formula & symmetry & method & enthalpy of formation [eV per atom] \\
\hline
rhombohedral Pt3PdBiSb7 & R3 & MACE-MPA-0 (machine-learned potential) & -0.41 \\